Calculations on the band of the O-H stretch of OH bonded to Al (one mode per cell) at the reacting site after the step O-H* + HfCl4 → O-HfCl3* + HCl on surface-hydroxylated α-Al2O3(1-102) with both non-bridging (4.1 nm⁻²) and bridging (4.1 nm⁻²) OH (computational cell 1.2 nm² in area) with r²SCAN+rVV10 (remark: not checked against measurements; the product may have lower forms) yield an IR intensity per cell with the field normal to the surface of 15 km/mol.